DFT results

r2SCAN on HSE06 geometries gives a Na–Sn defect pair (Na<sub>i</sub>–Sn<sub>Si</sub>) in low quartz (SiO<sub>2</sub>) (charge 0, spin 1/2, about C1 symmetry, nucleus: Na with 6 O at 2.19 to 2.42 Å, part of the defect, 2.89 Å from the atom with the most spin) a C<sub>Q</sub>(²³Na) of -3.63 MHz and a ∫(ρ↑ − ρ↓) dV over the atom's Voronoi cell of 0.001 electrons.